Simulation summary

## O_i in a melt-quenched a-InGaZnO$_{4}$ model, dT/dt = -3 K/ps during the quench, charge -2, as an oxide ion, with O bonded to In at 2.11 Å, Zn at 2.12 Å, Ga at 2.12 Å, In at 2.16 Å
r2SCAN results
remark: a learned potential made the glass
highest harmonic wavenumber of the defect's atoms, with the host held: 485 cm-1
Bader charge of that O: -1.30 e

## F on O's site in amorphous In-Ga-Zn oxide (In:Ga:Zn = 5:1:6), charge -1, as a fluoride ion, with two electrons trapped near it, with F bonded to Zn at 2.03 Å, Zn at 2.17 Å, In at 2.25 Å
r2SCAN results
remark: a learned potential made the glass; in a larger cell the conduction band may take its electrons
highest harmonic wavenumber of the defect's atoms, with the host held: 382 cm-1
Bader charge of that F: -0.82 e

## amorphous indium gallium oxide (1:5 In:Ga) with one O replaced by Cl, charge +1, as a chloride ion, with Cl bonded to Ga at 2.39 Å, Ga at 2.40 Å, Ga at 2.41 Å
r2SCAN results
remark: a learned potential made the glass
highest harmonic wavenumber of the defect's atoms, with the host held: 316 cm-1
Bader charge of that Cl: -0.66 e

## substitutional F at the O site in a-InGaZnO with In:Ga:Zn = 1:1:2, charge +1, as a fluoride ion, with F bonded to Ga at 1.90 Å, Ga at 2.03 Å, In at 2.49 Å
r2SCAN results
remark: a learned potential made the glass
highest harmonic wavenumber of the defect's atoms, with the host held: 473 cm-1
Bader charge of that F: -0.80 e

## interstitial Cl in amorphous In-Ga-Zn oxide (In:Ga:Zn = 1:1:4), charge -1, as a chloride ion, with Cl bonded to Zn at 2.38 Å, Zn at 2.83 Å
r2SCAN results
remark: a learned potential made the glass
highest harmonic wavenumber of the defect's atoms, with the host held: 221 cm-1
Bader charge of that Cl: -0.70 e

## amorphous indium gallium oxide (2:1 In:Ga) with one O replaced by F, charge -1, as a fluoride ion, with two electrons trapped near it, with F bonded to Ga at 1.99 Å, In at 2.13 Å, In at 2.20 Å
r2SCAN results
remark: a learned potential made the glass
highest harmonic wavenumber of the defect's atoms, with the host held: 488 cm-1
Bader charge of that F: -0.80 e

## O_i in a-In-Ga-Zn-O (In:Ga:Zn = 1:2:1), charge -2, as an oxide ion, with O bonded to Ga at 1.96 Å, In at 2.16 Å, In at 2.22 Å, In at 2.26 Å
r2SCAN results
remark: a learned potential made the glass
highest harmonic wavenumber of the defect's atoms, with the host held: 531 cm-1
Bader charge of that O: -1.31 e

## substitutional N at the O site in a-InGaZnO with In:Ga:Zn = 2:1:3, charge -1, as a nitride ion, with N bonded to Zn at 1.88 Å, Zn at 2.04 Å, In at 2.14 Å, In at 2.30 Å
r2SCAN results
remark: a learned potential made the glass
highest harmonic wavenumber of the defect's atoms, with the host held: 575 cm-1
Bader charge of that N: -1.48 e